First-principles data

formula & symmetry & case & functional & average nearest-neighbour interatomic distance [Å] & slab thickness between the outermost nuclei [Å] & shortest interatomic distance [Å] \\
\hline
(11$\bar{2}$0)-oriented ordered In$_{0.6}$Ga$_{0.4}$P$_{0.4}$As$_{0.6}$ surface & R3m & 6.2-Å-thick slab & r2SCAN & 2.469 & 4.825 & 2.351 \\
Cu3Al & Pmmn & (100) surface, 8.3 Å film & r2SCAN & 2.530 & 6.423 & 2.523 \\